* RbNaSnTe5 (space group I4/mcm): HSE06, with r2SCAN's spin-orbit correction calculated absorber energy bandgap (Eg) in the photodiode 0.77 eV